Q: What does rSCAN give for FeIn$_3$ (space group P4$_2$/mnm, #136)?
A: The strong-absorption onset (α = 10 μm⁻¹) is 0.731 eV, the reflectance R at λ = 589 nm is 51.60 %, the index of refraction n for 589 nm light is 5.313, the extinction coefficient at 589 nm is 2.015, the index of refraction n for 193 nm light is 0.610 and the extinction coefficient at 193 nm is 2.356.

Q: What does DFT (r2SCAN) give for W substituting for Ti (site 2 of 3) in Ti5Pd (space group Cmmm) (1 in 20)?
A: The density of states within about 0.4 eV of the Fermi energy is 1.269 states/eV per atom.

Q: What does DFT (r2SCAN) give for RbTlS(110) surface (space group C2/m, #12) (8.4 Å slab)?
A: The computed lowest direct bandgap is 1.562 eV.

Q: What does DFT (r2SCAN) give for Ca$_2$YAu$_3$(010) surface (space group Cmmm, #65) (7.6 Å slab)?
A: The work function Φ is 2.9 eV.

Q: What does DFT (r2SCAN) give for Ni on the Mn site (site 1 of 2) in Mn$_2$FeCoN$_4$ (space group I$\bar{4}$, #82) (1 out of 8)?
A: The density of states within about 0.4 eV of the Fermi energy is 0.664 states/eV per atom.

Q: What does hybrid DFT (HSE06) give for a (100) film of CaAu2Si2 (about 11 Å thick, with Cu for the outermost Au)?
A: The density of states within about 0.2 eV of the Fermi energy is 0.335 states/eV per atom.

Q: What does PET-OMAD-S (machine-learned potential) give for La$_7$YHf$_6$ (space group Amm2, #38)?
A: The E$_f$ is 0.1 eV atom⁻¹.

Task: estimate the DFT-PBEsol result for PdAg$_4$Zn$_5$(101) surface (space group P4/mmm, #123) (9.1 Å slab).
Answer: work function Φ 4.1 eV

Q: What does vdW-DF3-opt1 give for La3Se2S (space group P-3m1)?
A: The density of states within about 0.4 eV of the Fermi energy is 0.629 states/eV per atom.

Task: estimate the SCAN result for Pb2Cd2SnSe5 (space group R-3m) (remark: doubtful: it includes the strain energy of another functional's geometry).
Answer: E$_f$ -0.5 eV atom⁻¹

Q: What does rVV10 give for ordered Al$_2$Se$_{1.5}$S$_{1.5}$ (space group Cm, #8)?
A: The K$_0$ is 40 GPa.

Q: What does hybrid DFT (HSE06) give for the (100) surface of In2AlN3 (space group I-4m2) (10.1 Å film)?
A: The ionization energy is 5.8 eV.

Task: estimate the rVV10 result for Bi on the Ge site in germanium(IV) sulfide (space group P4$_2$/nmc, #137) (1 out of 8).
Answer: total magnetic moment per cell 0.999 μ_B and maximum spin magnetic moment on a single atom 0.138 μ_B

Task: estimate the PET-OMat-S (machine-learned potential) result for MnFe$_3$Pt$_2$Al$_6$ (space group I4mm, #107).
Answer: mean atomic volume 13 Å3/atom

Q: What does DFT-PBEsol give for B substituting for Si (site 3 of 9) in Sn7Si9 (space group Cm) (1 in 27)?
A: The a is 7.173 Å, the cell parameter along the b axis is 4.143 Å, the lattice parameter c is 27.51 Å, the mean distance between the dopant and its 4 nearest neighbours is 2.225 Å and the relative change in volume per atom is -1.934 %.

Task: estimate the r2SCAN+D3(BJ)-ATM result for CaScCu$_2$Ga$_2$(11$\bar{2}$0) surface (space group P$\bar{3}$m1, #164) (4.3 Å slab).
Answer: computed E$_{gap}$ 0.0 eV

Task: estimate the MACE-MPA-0 (machine-learned potential) result for La$_2$CdZnSbPO$_2$ (space group I2$_1$2$_1$2$_1$, #24).
Answer: E$_f$ -1.8 eV atom⁻¹

Q: What does PET-OMat-S+D3(BJ) (machine-learned potential) give for Te on the Se site (site 1 of 2) in Cu$_3$PS$_2$Se$_2$ (space group Pmn2$_1$, #31) (1 out of 8)?
A: The energy of substitution is 0.6 eV.

Q: What does DFT (r2SCAN) give for a neutral Sc vacancy (site 2 of 2) in ordered YSc$_{1.5}$Ga$_{0.5}$N$_3$ (space group C2/m, #12) (simulation box of 36 atoms)?
A: The computed energy of the lowest unoccupied state relative to the highest occupied state is 0.000 eV.

Q: What does mBEEF give for a nanosheet of neptunyl(VI) fluoride (space group R$\bar{3}$m, #166) (1 layer thick)?
A: The ionization energy is 8.2 eV.

Q: What does AM05 give for S on the O site in double perovskite Ba$_2$LiOsO$_6$ (with 4.17% sulfur)?
A: The density of states within about 0.4 eV of the Fermi energy is 0.495 states/eV per atom.

Q: What does r2SCAN+SOC give for Rb substituting for Ba (4-fold site) in Ba3YSb3 (space group C2/c) (1 in 12) (remark: doubtful: it includes the strain energy of another functional's geometry)?
A: The energy of substitution is 1.8 eV.

Q: What does r2SCAN+SOC give for La substituting for Sr in SrYGa4 (space group I-4m2) (1 in 5) (remark: doubtful: it includes the strain energy of another functional's geometry)?
A: The energy of substitution is -0.9 eV.

Q: What does rev-vdW-DF2 give for a neutral Sr vacancy in SrNiGe$_3$ (space group I4mm, #107) (pure-element reservoirs, 25-atom supercell) (remark: doubtful: it includes the strain energy of another functional's geometry)?
A: The E$_{form}$ is 2.9 eV.

Task: estimate the DFT (r2SCAN) result for the neutral He interstitial in RbAgSiF$_6$ (space group P312, #149) (simulation box of 27 atoms).
Answer: largest displacement magnitude among host-lattice atoms 0.174 Å

Q: What does DFT-PBEsol give for the (110) surface of Sr4ZnIn (space group P4/mmm) (8.4 Å film)?
A: The work function Φ is 2.9 eV.

Q: What does DFT (r2SCAN) give for a neutral Fe vacancy (12-fold site) in ScW$_2$Fe$_9$ (space group R$\bar{3}$m, #166) (simulation box of 36 atoms)?
A: The density of states within about 0.4 eV of the Fermi energy is 0.728 states/eV per atom, the spin polarization near the Fermi level is -4.54 %, the total magnetic moment per cell is 59.17 μ_B and the maximum spin magnetic moment on a single atom is 2.662 μ_B.

Task: estimate the r2SCAN+D3(BJ) result for Al on the C site in K$_2$MgC$_2$O$_6$ (space group R$\bar{3}$m, #166) (1 out of 8) (remark: doubtful: the moment doesn't fit the electron count, so bands are partly filled on this k-mesh).
Answer: total magnetic moment per cell 0.794 μ_B and maximum spin magnetic moment on a single atom 0.143 μ_B

Task: estimate the DFT (r2SCAN) result for the (0001) surface of Mg2CuAl (space group P63/mmc) (12.6 Å film) (remark: doubtful).
Answer: work function Φ 2.8 eV

Task: estimate the DFT-PBEsol result for Ti$_2$CrRh$_2$CoAl$_2$ (space group P$\bar{4}$m2, #115) (remark: doubtful: the average over energy may be far from the value at the Fermi level itself, and can even change the other way).
Answer: spin polarization near the Fermi level -68.03 %

Q: What does r2SCAN+D3(BJ) give for 1T-tantalum(IV) sulfide?
A: The a is 3.362 Å and the lattice parameter c is 5.920 Å.
In experiments on TaS2 (P-3m1), a = 3.35, c = 5.9 Å (1T).

Task: estimate the rVV10 result for a nanosheet of SnWMoS$_6$ (space group Cm, #8) (2 layers thick) (remark: doubtful).
Answer: ionization energy 5.7 eV